formula	system	method	remark	QCC C_Q for In-115 [MHz]	ηQ
InGaZnO₄ (amorphous, low density, 5.53 g/cm³)	In atom (bonded to 6 O; 2.90 Å from the defect) at interstitial H (charge +1; as a hydroxyl; nearest metals Ga at 2.3 Å, In at 2.8 Å, In at 2.9 Å, In at 3.2 Å and In at 3.3 Å)	r2SCAN	such values missed their lab check, which had only other elements; a learned potential made the glass	-95	0.69